Calculated properties

We ran the RPA on a reaction (on r2SCAN's orbitals) on ZnSnSbP in Cc, no. 9 and found that its RPA reaction energy for release of solid Zn is 0.16 eV per Zn atom.